Calculated properties

r2SCAN run on monoclinic Ni7Pt3 (space group C2/m) finished: net magnetization = 0.69 μ_B/atom
r2SCAN+U run on tetragonal NiInAtO6 (space group P4_2nm) finished: net magnetization = 0.00 μ_B/atom
r2SCAN run on tetragonal Sc3Se (space group I-4) finished: net magnetization = 0.15 μ_B/atom
r2SCAN run on rhombohedral LiPb2MnO6 (space group R3) finished: net magnetization = 0.22 μ_B/atom
r2SCAN run on monoclinic Gd3Ni19B10 (space group C2/m) finished: net magnetization = 0.67 μ_B/atom
r2SCAN+rVV10 run on triclinic C10H20Cl2CuN4O10 (space group P-1) finished: net magnetization = 0.02 μ_B/atom
r2SCAN run on rhombohedral RhPd4 (space group R-3m) finished: net magnetization = 0.60 μ_B/atom
r2SCAN run on tetragonal Y3In (space group I4/mmm) finished: net magnetization = 0.00 μ_B/atom
r2SCAN run on orthorhombic Y2PaMoO8 (space group Cmmm) finished: net magnetization = 0.00 μ_B/atom
r2SCAN run on tetragonal Sc2TiAuO (space group P4/mmm) finished: net magnetization = 0.00 μ_B/atom
r2SCAN+U run on tetragonal TlAgCu2F8 (space group I422) finished: net magnetization = 0.00 μ_B/atom
r2SCAN+rVV10 run on monoclinic Na2PbPaCl8 (space group P2/m) finished: net magnetization = 0.08 μ_B/atom
r2SCAN run on GdPd (space group Cmcm) finished: net magnetization = 3.71 μ_B/atom
r2SCAN run on Sc2Co7 (space group C2/m) finished: net magnetization = 1.16 μ_B/atom
r2SCAN run on orthorhombic V3Co4B7 (space group Cmcm) finished: net magnetization = 0.23 μ_B/atom
r2SCAN run on Zr5Co4 (space group C2/m) finished: net magnetization = 0.00 μ_B/atom
r2SCAN run on tetragonal RuRhPt6 (space group P4/mmm) finished: net magnetization = 0.00 μ_B/atom
r2SCAN run on orthorhombic Sr2ZnRuO5 (space group Cmc2_1) finished: net magnetization = 0.00 μ_B/atom
r2SCAN+U run on tetragonal NaScVF6 (space group P4_2nm) finished: net magnetization = 0.33 μ_B/atom
r2SCAN run on tetragonal VNi2Ru (space group P4/mmm) finished: net magnetization = 0.18 μ_B/atom
r2SCAN run on orthorhombic BaPuO4 (space group Pbcm) finished: net magnetization = 0.33 μ_B/atom
r2SCAN+U run on monoclinic CeCd2MnO6 (space group P2_1/c) finished: net magnetization = 0.00 μ_B/atom
r2SCAN run on ScSe (space group P63/mmc) finished: net magnetization = 0.00 μ_B/atom
r2SCAN+U run on Fr2RbMoF6 (space group Fm-3m) finished: net magnetization = 0.30 μ_B/atom
r2SCAN+U run on tetragonal MnHfSnO6 (space group P4_2nm) finished: net magnetization = 0.00 μ_B/atom
r2SCAN run on Hf3TiZn12 (space group P4/mmm) finished: net magnetization = 0.00 μ_B/atom
r2SCAN run on tetragonal La6GaSn (space group P4/mmm) finished: net magnetization = 0.14 μ_B/atom
r2SCAN+U+rVV10 run on cubic Cs2NaVCl6 (space group Fm-3m) finished: net magnetization = 0.20 μ_B/atom
r2SCAN+U run on cubic Yb2Fe2O7 (space group Fd-3m) finished: net magnetization = 0.55 μ_B/atom
r2SCAN+rVV10 run on monoclinic Ba6PdSb2N (space group P2_1/c) finished: net magnetization = 0.10 μ_B/atom
r2SCAN run on Mn2CuSb3 (space group P-4m2) finished: net magnetization = 0.00 μ_B/atom
r2SCAN run on rhombohedral Hf3CrCo8 (space group R3m) finished: net magnetization = 1.12 μ_B/atom